Calculated properties

La2AgAu (R-3m) by hybrid DFT (HSE06) → elastic constant C44 2.92 GPa
triclinic MgInAlSeS3 (P1) by optB88-vdW (remark: doubtful: it includes the strain energy of another functional's geometry) → energy of mixing from MgInAlSe4 and MgInAlS4 in the I-4 structure 2.612 meV/atom
rhombohedral WS2, +2.4% shear deformation between [11-20] and [1-100] by rVV10 → energy relative to the unstrained cell 2.891 meV/atom, shear stress 2.078 GPa
Al2SiSe (I-42d) by AM05 → mean electron mass 0.36 m_e
orthorhombic ordered GdCoSi0.5Ge2.5 (Amm2) by HISS → calculated band gap 0.00 eV
M-type LuTaO4 (C2/c) by DFT-PBEsol → bulk modulus 173 GPa
AuCuS (Cmcm) by DFT-PBEsol → calculated band gap 0.00 eV
trigonal WTiSi3C5 (P3m1), under uniaxial strain of -0.8% in the [11-20] direction by DFT (r2SCAN) → calculated band gap 0.00 eV